Simulation summary

1. Cu-for-Ni substitution at the (101) twin interface in MnP-type NiSi, area per solute atom of 1.01 nm²: r²SCAN (remark: not checked against measurements; the fracture surfaces are metastable) change in Griffith work of interfacial separation per solute atom (Rice-Wang, negative if embrittling), solute at the energetically preferred site on either fracture surface -0.46 eV, Δ(2γ_int), solute at its most stable site on either fracture surface -0.07 J/m2, free-surface segregation energy ΔE_seg^FS in NiSi, relative to the solute on a substitutional bulk site, for the most stable site on either fracture surface (negative = segregation favored) -0.96 eV
2. interstitial H at the Σ3 (112)[1-10] symmetric tilt grain boundary in L12 Al3Sc, one solute atom per 1.64 nm²: r²SCAN (remark: not checked against measurements; the host has moments that may be an artifact; the cut leaves faces that lie above the crystal's plain ones) change in Griffith work of interfacial separation per solute atom (Rice-Wang, negative if embrittling), solute at the energetically preferred site on either fracture surface -0.76 eV, Δ(2γ_int), solute at its most stable site on either fracture surface -0.07 J/m2, surface segregation energy from an interstitial site in bulk Al3Sc, solute at its most stable site on either fracture surface (negative if bound) -1.50 eV
3. B substituting for Si at the coincidence interface of tetragonal MoSi2(110) with β-Si3N4(0001), one solute atom per 0.53 nm², matched at 3:1 surface cells, rotated by 29.9°, Si3N4 strained by 3.1% and 2.8%: GGA-PBEsol (remark: the same calculation in r2SCAN missed its lab check; an idealized interface, with no sites tried inside the Si3N4; the fracture surfaces are metastable) solute-induced change in the work of separation per solute atom in the Rice-Wang model, solute on the MoSi2 side after fracture (negative = embrittling) 0.37 eV
4. interstitially dissolved O at the [001] symmetric tilt Σ5 (310) boundary in CsCl-type IrAl, area per solute atom of 0.85 nm²: GGA-PBEsol (remark: not checked against measurements) change in Griffith work of interfacial separation per solute atom (Rice-Wang, negative if embrittling), solute at the energetically preferred site on either fracture surface -1.25 eV
5. NiAl (CsCl prototype), Σ5 (310)[001] symmetric tilt GB, Mo on Ni site, area per solute atom of 0.78 nm²: GGA-PBEsol (remark: not checked against measurements) Rice-Wang strengthening energy per solute atom (positive = strengthening, negative = embrittling), solute left at its as-cleaved site 1.21 eV
6. S at the Σ13 (510)[001] symmetric tilt grain boundary in bcc Mo, one solute atom per 0.76 nm²: r²SCAN (remark: only its sign was checked against measurements) Rice-Wang strengthening energy per solute atom (positive = strengthening, negative = embrittling), solute left at its as-cleaved site -1.98 eV, change in the Griffith work of interfacial separation due to the solute (solute left at the site where cleavage finds it) -0.42 J/m2
7. interstitial H at the coincidence interface of Si-terminated CoSi2(111) with Ti(0001), one solute atom per 0.86 nm², matched at 7:12 surface cells, rotated by 10.9°, Ti strained by -2.2% and -2.2%: RPBE (remark: the same calculation in r2SCAN missed its lab check; an idealized interface, with no sites tried inside the Ti; the partner has distorted; the fracture surfaces are metastable; the interface was relaxed in a higher electronic state; the conductor would break within itself first) solute-induced change in the work of separation per solute atom in the Rice-Wang model, solute on the Ti side after fracture (negative = embrittling) -0.40 eV
8. interstitial H at the Σ7 (321)[-111] symmetric tilt grain boundary in CsCl-type RuAl, area per solute atom of 1.00 nm²: r²SCAN (remark: not checked against measurements; the host has moments that may be an artifact) change in Griffith work of interfacial separation per solute atom (Rice-Wang, negative if embrittling), solute at the energetically preferred site on either fracture surface -0.61 eV, Δ(2γ_int), solute at its most stable site on either fracture surface -0.10 J/m2, surface segregation energy from an interstitial site in bulk RuAl, solute at its most stable site on either fracture surface (negative if bound) -1.05 eV
9. Sn substituting for Al at the (211) twin boundary in θ-CuAl2, area per solute atom of 0.74 nm²: RPBE (remark: not checked against measurements) change in Griffith work of interfacial separation per solute atom (Rice-Wang, negative if embrittling), solute at the energetically preferred site on either fracture surface -0.78 eV
10. Mo located at the Σ5 (001) twist grain boundary of fcc Rh, area per solute atom of 0.72 nm²: GGA-PBEsol (remark: only its sign in r2SCAN was checked against measurements) change in Griffith work of interfacial separation per solute atom (Rice-Wang, negative if embrittling), solute at the energetically preferred site on either fracture surface -0.18 eV
11. interfacial N in the Cu(111)/bcc-Ta(110) coincidence-lattice supercell, 0.78 nm² of interface per solute atom, supercell with 14:10 surface cells, rotation angle 10.2°, in-plane strains in Ta of 3.1% and -2.7%: r²SCAN (remark: this method missed its lab check; an idealized interface, with no sites tried inside the Ta; the conductor would break within itself first) solute-induced change in the work of separation per solute atom in the Rice-Wang model, solute on the Ta side after fracture (negative = embrittling) -0.77 eV, change in ideal work of separation per area, solute remaining on the Ta surface -0.16 J/m2
12. P substituting for Ni at the coincidence interface of NiAl(110) with Si-terminated 3C-SiC(111), one solute atom per 1.16 nm², matched at 10:14 surface cells, rotated by 10.9°, SiC strained by 1.4% and -0.6%: RPBE (remark: the same calculation in r2SCAN missed its lab check; an idealized interface, with no sites tried inside the SiC) solute-induced change in the work of separation per solute atom in the Rice-Wang model, solute on the NiAl side after fracture (negative = embrittling) -0.39 eV
13. interstitial O at the coincidence interface of B20 CoSi(001) with O-terminated α-quartz SiO2(0001), one solute atom per 1.54 nm², matched at 8:7 surface cells, rotated by 0°, SiO2 strained by 2.9% and 1.8%: r²SCAN (remark: this method missed its lab check; an idealized interface, with no sites tried inside the SiO2; the partner has distorted; may not be fully relaxed; the host has moments that may be an artifact; the interface was relaxed in a higher electronic state; the conductor would break within itself first; the fracture surfaces are metastable; the bare oxygen-rich face may have a lower form) solute-induced change in the work of separation per solute atom in the Rice-Wang model, solute on the CoSi side after fracture (negative = embrittling) -0.48 eV, W_sep(segregated) − W_sep(clean) per unit area, solute on the CoSi fracture surface -0.05 J/m2
14. Mg at the Cu/TiN coincidence phase boundary with (111) planes facing each other and Ti-terminated TiN, 1 solute per 0.66 nm², 4:3 surface unit cell match, twist angle 30°, TiN strain -2.4% and -2.4%: GGA-PBEsol (remark: the same calculation in r2SCAN missed its lab check; an idealized interface, with no sites tried inside the TiN; the conductor would break within itself first) solute-induced change in the work of separation per solute atom in the Rice-Wang model, solute on the TiN side after fracture (negative = embrittling) -0.33 eV
15. carbon at the coincidence-lattice interface between Ru(0001) and the N-terminated (000-1) face of wurtzite-structure AlN, 1 solute per 0.76 nm², 4:3 surface unit cell match, twist angle 30°, AlN strain 0.5% and 0.5%: GGA-PBEsol (remark: the same calculation in r2SCAN missed its lab check; an idealized interface, with no sites tried inside the AlN) solute-induced change in the work of separation per solute atom in the Rice-Wang model, solute on the Ru side after fracture (negative = embrittling) -1.00 eV
16. interstitial C at the coincidence interface of Si-terminated CoSi2(111) with N-terminated wurtzite AlN(000-1), one solute atom per 1.10 nm², matched at 9:13 surface cells, rotated by 13.9°, AlN strained by 0.7% and 0.7%: r²SCAN (remark: this method missed its lab check; an idealized interface, with no sites tried inside the AlN; the conductor would break within itself first) solute-induced change in the work of separation per solute atom in the Rice-Wang model, solute on the CoSi2 side after fracture (negative = embrittling) 0.96 eV, W_sep(segregated) − W_sep(clean) per unit area, solute on the CoSi2 fracture surface 0.14 J/m2
17. Sn at the coincidence-site interface formed by Cu(111) and 3C-SiC(-1-1-1) with C termination, 1 solute per 0.72 nm², 13:9 surface unit cell match, twist angle 13.9°, SiC strain -1.4% and -1.4%: r²SCAN (remark: this method missed its lab check; an idealized interface, with no sites tried inside the SiC; includes a transfer of charge that parted faces wouldn't have) solute-induced change in the work of separation per solute atom in the Rice-Wang model, solute on the SiC side after fracture (negative = embrittling) -1.93 eV, W_sep(segregated) − W_sep(clean) per unit area, solute on the SiC fracture surface -0.43 J/m2
18. magnesium at a Σ = 17 (410)[001] symmetrical tilt boundary in an fcc copper bicrystal, area per solute atom of 0.79 nm²: RPBE (remark: only its sign in r2SCAN was checked against measurements) change in Griffith work of interfacial separation per solute atom (Rice-Wang, negative if embrittling), solute at the energetically preferred site on either fracture surface 0.31 eV
19. fluorine impurity at the CSL Σ3 (111)[1-10] symmetric tilt boundary in face-centred cubic iridium, area per solute atom of 0.77 nm²: r²SCAN (remark: only its sign was checked against measurements) Rice-Wang strengthening energy per solute atom (positive = strengthening, negative = embrittling), solute left at its as-cleaved site -2.55 eV, change in the Griffith work of interfacial separation due to the solute (solute left at the site where cleavage finds it) -0.53 J/m2
20. interstitial N at the coincidence interface of Al3Sc(111) with two sheets of graphene, one solute atom per 0.87 nm², matched at 3:16 surface cells, rotated by 30°, graphene strained by 1.8% and 1.8%: rev-vdW-DF2 (remark: the same calculation in r2SCAN missed its lab check; an idealized interface, with no sites tried inside the graphene) solute-induced change in the work of separation per solute atom in the Rice-Wang model, solute on the Al3Sc side after fracture (negative = embrittling) -0.01 eV
21. Mn at the (10-11)[1-210] symmetric tilt grain boundary in hcp Ru, one solute atom per 0.66 nm²: r²SCAN (remark: only its sign was checked against measurements) change in Griffith work of interfacial separation per solute atom (Rice-Wang, negative if embrittling), solute at the energetically preferred site on either fracture surface -0.53 eV, Δ(2γ_int), solute at its most stable site on either fracture surface -0.13 J/m2
22. substitutional S on Si sites at the Σ11 (113)[1-10] symmetric tilt grain boundary of fluorite-type NiSi2, area per solute atom of 0.72 nm²: GGA-PBEsol (remark: not checked against measurements) change in Griffith work of interfacial separation per solute atom (Rice-Wang, negative if embrittling), solute at the energetically preferred site on either fracture surface -0.57 eV
23. S at the coincidence interface between Ru(0001) and β-Si3N4(0001), 1 solute per 1.58 nm², 25:3 surface unit cell match, twist angle 30°, Si3N4 strain 2.6% and 2.6%: GGA-PBEsol (remark: the same calculation in r2SCAN missed its lab check; an idealized interface, with no sites tried inside the Si3N4) solute-induced change in the work of separation per solute atom in the Rice-Wang model, solute on the Ru side after fracture (negative = embrittling) -1.96 eV
24. C segregant at the N-terminated Mo(110)/WC-type TaN(0001) coincidence interface, 1 solute per 1.05 nm², 15:14 surface unit cell match, twist angle 0.4°, TaN strain 1.4% and -0.7%: GGA-PBEsol (remark: the same calculation in r2SCAN missed its lab check; an idealized interface, with no sites tried inside the TaN; the fracture surfaces are metastable) solute-induced change in the work of separation per solute atom in the Rice-Wang model, solute on the TaN side after fracture (negative = embrittling) 1.48 eV